Calculated properties

compound, space group, system, functional, remark, heat of formation [eV/atom]
orthorhombic SrHg₂Si₂, Imm2, -, GGA-PBE, -, -0.11
monoclinic PdNiGeSi, Pm, -, PET-OMat-S (machine-learned potential), -, -0.42
Li5InP, P4/mmm, -, GGA-PBE, -, -0.42
CoRhAl2, P4/mmm, -, SevenNet-0 (machine-learned potential), -, -0.86
monoclinic Cu₇Zn, P2/m, -, GGA-PBE, doubtful: it includes the strain energy of another functional's geometry, 0.00
rhombohedral Y₃Sc₄N₇, R3m, -, GGA-PBE, doubtful: it includes the strain energy of another functional's geometry, -1.78
orthorhombic Sr₄MnWO₈, Cmmm, -, PBE+U, -, -2.83
cubic Sr₂ZrSnO₆, Fm3̄m, -, GGA-PBE, doubtful: it includes the strain energy of another functional's geometry, -2.79
tetragonal Ge₂ZrHfO₆, P4/mmm, -, GGA-PBE, -, -2.12
tetragonal RuCo₂NiSi₈, P4/mmm, -, GGA-PBE, -, -0.39
rhombohedral PbSiCSn, R3m, -, PET-MAD-S 1.6 (machine-learned potential), doubtful: it includes the strain energy of another functional's geometry, 0.22
TlI, -, sheet, GGA-PBE, doubtful: it includes the strain energy of another functional's geometry, -0.72
trigonal MgHg₂N₂, P3̄m1, -, PET-OMat-S (machine-learned potential), -, 0.60
trigonal GaAl₂P₂Sb, P3m1, -, PET-OMat-S (machine-learned potential), -, -0.32
trigonal Al₂NP, P3m1, -, GGA-PBEsol, -, -0.71
PdCo, P-6m2, -, WC, doubtful: it includes the strain energy of another functional's geometry, 0.12